Simulation summary

C4H12Br4CuN2 in C2/c, no. 15 by r2SCAN+rVV10 shifted to the HSE06 gap -> computed absorption threshold measured from the band-gap energy 0.01 eV, photon energy at which the direct absorption coefficient reaches 10 μm⁻¹ 2.38 eV, absorption coefficient at 589 nm from direct transitions 0.99 per μm, maximum theoretical PV efficiency for a 0.5-micrometer-thick absorber (direct absorption only) 18.1 %
Zr2TiPt4Sb4 in I-42m by r2SCAN shifted to the HSE06 gap -> computed absorption threshold measured from the band-gap energy 0.88 eV, photon energy at which the direct absorption coefficient reaches 10 μm⁻¹ 2.15 eV, absorption coefficient at 589 nm from direct transitions 6.9 per μm, maximum theoretical PV efficiency for a 0.5-micrometer-thick absorber (direct absorption only) 11.4 %